Simulation summary

GaInSe2 [P-3m1], sheet, N = 3 layers
functional: revPBE+D3(BJ)
remark: doubtful
E_vac − E_CBM: 4.31 eV

Mg4H2O5 [P-3m1], sheet, 1 layer
functional: LDA
E_vac − E_CBM: 1.13 eV

half-Heusler NiScSb(1 1 0), 10.7 Å thin film
functional: LDA
E_vac − E_CBM: 3.80 eV

rutile hafnium oxide(0 0 1), 4.8 Å thin film
functional: PBEsol
E_vac − E_CBM: 2.22 eV
expt.: HfO2 (phase not stated): electron affinity 2.7 eV